Computed values

crystal, symmetry, case, lab value, method, remark, result
rhombohedral LaY2ScIn4, R-3m, -, -, DFT-r2SCAN, -, lattice constant a 5.313 Å; lattice constant c 26.23 Å
RbLiMoO4, Cc, -, -, WC, -, calculated widest gap near the Fermi level 4.529 eV; calculated gap between filled and empty levels 4.529 eV
monoclinic In6Al5GeP10Sb2, Cm, distant pair, -, BEEF-vdW, -, density of states within about 0.4 eV of the Fermi level 0.118 states/eV per atom
monoclinic Sc3Co2Si4, C2/m, -, -, MACE-MPA-0 (machine-learned potential), -, shear modulus (Hill average) 75.59 GPa; Young's modulus (Hill average) 188.8 GPa; Poisson's ratio (Hill average) 0.249; longitudinal speed of sound in a polycrystal 7.164 km/s; transverse speed of sound in a polycrystal 4.144 km/s; elastic Debye temperature 551.6 K
AuAgF6, P312, "neutral F vacancy, 24-atom cell, from the pure elements", -, SevenNet-l3i5 (machine-learned potential), -, formation energy 1.24 eV
monoclinic Zn3SnSi2O9, C2, -, -, DFT-HSE06, -, calculated band gap 3.47 eV
Mn2FeAl, F-43m, "neutral Al vacancy, 32-atom cell", -, DFT-r2SCAN, -, mean outward shift of the defect site's first shell of neighbours -0.248 Å; largest shift of a host atom 0.457 Å
tetragonal Pd4In3Al, P4/mmm, "(110) slab, film thickness 8.9 Å", -, DFT-r2SCAN, -, surface energy 0.96 J/m2
monoclinic CaLa2Ru, C2/m, -, -, DFT-HSE06, -, density of states within about 0.4 eV of the Fermi level 0.619 states/eV per atom
tetragonal Sc2BiO2, I4/mmm, "(101) slab, film thickness 7.0 Å", -, DFT (LDA), -, calculated band gap 0.00 eV
modified spinel zinc orthosilicate, -, "Ni substitutional on Si (Ni(Si)), 1-in-4 replacement", "undoped Zn2SiO4 (willemite, R-3): band gap 5.4 eV", DFT-HSE06, "doubtful: the moment doesn't fit the electron count, so bands are partly filled on this k-mesh", calculated widest gap near the Fermi level 1.917 eV; calculated gap between filled and empty levels 0.000 eV; net spin moment of the cell 3 μB; largest spin moment on one atom 2.059 μB
monoclinic MgTi5Ni6, C2/m, -, -, DFT-HSE06, -, density of states within about 0.4 eV of the Fermi level 0.596 states/eV per atom
tetragonal Rb2NaLiTe2, P-4m2, -, -, DFT-r2SCAN, -, calculated widest gap near the Fermi level 2.717 eV; calculated gap between filled and empty levels 2.717 eV
tetragonal InGa2Te4, I-4, "neutral Ga vacancy (V(Ga)), 35-atom supercell, referenced to the pure elements", -, MS0, doubtful: it includes the strain energy of another functional's geometry, formation energy -1.35 eV
tetragonal CsAgCdTe2, I-4m2, -, -, DFT-PBEsol, doubtful, static dielectric constant 13.4
hexagonal La5Sn3Cl, P6_3/mcm, "C substitutional on Cl (C(Cl)), 1-in-4 replacement", -, vdW-DF3-opt1, -, density of states within about 0.4 eV of the Fermi level 0.758 states/eV per atom
cubic uranium monoantimonide, Pm-3m, "(110) slab, film thickness 13.0 Å", -, MGGAC, -, work function 4.04 eV
trigonal YSiTe3, P-31m, "two-dimensional crystal, 3 layers thick", -, rVV10, -, mean electron effective mass 0.33 m_e
monoclinic BaCa4Te5, C2/m, "neutral Te vacancy (V(Te)) (next to 6 Ca), 30 atoms per supercell", -, DFT-r2SCAN, "doubtful: the moment doesn't fit the electron count, so bands are partly filled on this k-mesh", net spin moment of the cell 0.963 μB; largest spin moment on one atom 0.016 μB
TaAl7, Fm-3m, "Pb substituting for Al (next to 10 Al and 2 Ta), 1 in 56", -, WC, -, density of states within about 0.4 eV of the Fermi level 0.598 states/eV per atom
cubic FeRh2In, Fm-3m, -, -, PBEsol+DMFT, -, largest lasting moment of a d shell in the paramagnet 3.046 μB; largest instantaneous moment of a d shell 3.157 μB
tetragonal La5GaSe4, I4/m, -, -, DFT-r2SCAN, -, lattice constant a 9.757 Å; lattice constant c 6.138 Å; density 6.139 g/cm³; mean distance to the nearest neighbour 3.061 Å; shortest distance between two atoms 3.052 Å
tetragonal MgLaPdSi2, I-4m2, "neutral H interstitial (H(i)), 25-atom supercell, referenced to the pure elements", -, DFT-r2SCAN, doubtful: a label or description may not fit the structure that was computed, formation energy 0.34 eV
tetragonal Y2Pd2In, P4/mbm, "(100) slab, film thickness 3.8 Å", -, optB86b-vdW, -, work function 3.41 eV
SrLaAuGe, F-43m, "(110) surface, 10.6 Å film", -, DFT-r2SCAN, -, ionization energy 2.86 eV
monoclinic CrIrNi, P2_1/m, "(010) slab, film thickness 8.3 Å", -, DFT-HSE06, -, calculated band gap 0.00 eV
rhombohedral Rh2NiAl4, R-3m, "(10-11) slab, film thickness 14.1 Å", -, HSEsol, -, work function 4.20 eV
cubic SnCoGe, F-43m, "(110) slab, film thickness 18.7 Å", -, DFT-PBEsol, -, work function 4.58 eV
trigonal FrCu3S2, P-3m1, "neutral antisite S on the Cu sublattice (S(Cu)), 36-atom supercell, referenced to the pure elements", -, DFT-r2SCAN, -, formation energy 1.45 eV
AgCuCdGeSe4, C2, -, -, DFT-PBEsol, -, volume 24.2 Å³/atom
hexagonal Sc2ZnAl3, P6_3/mmc, "Sn substitutional on Zn (Sn(Zn)), 1-in-6 replacement", -, DFT-HSE06, -, substitution energy 0.23 eV
PdAgF4, -, "(100)-oriented film, film thickness ca. 11 Å, Miller indices {110} referred to the underlying tetragonal lattice", -, HSE03, doubtful, work function 6.89 eV